First-principles data

Ce1 Ru2 Si2 [I4/mmm, No. 139] by HSE06+D3 (remark: in its own antiferromagnetic order) => total magnetic moment per atom 0.00 μ_B/atom